{"formula": "α-gallium nitride", "case": "P_N–P_N, charge 0, Cs symmetry, atom: the defect's P, with 4 Ga as neighbours", "xc": "r²SCAN", "single-atom spring constant k_max along the stiffest direction with all other atoms clamped [eV/Å²]": 23.3, "middle eigenvalue of the on-site force-constant matrix with all other atoms held fixed [eV/Å²]": 22.2, "smallest eigenvalue of the on-site force-constant matrix with all other atoms held fixed [eV/Å²]": 21.0}
{"formula": "wurtzite beryllium oxide", "case": "B_Be–B_Be, charge -1, C1 symmetry, atom: the defect's B with the shorter distance to its nearest O, with 3 O and 1 B as neighbours", "xc": "r²SCAN", "single-atom spring constant k_max along the stiffest direction with all other atoms clamped [eV/Å²]": 38.6, "middle eigenvalue of the on-site force-constant matrix with all other atoms held fixed [eV/Å²]": 24.8, "smallest eigenvalue of the on-site force-constant matrix with all other atoms held fixed [eV/Å²]": 18.5}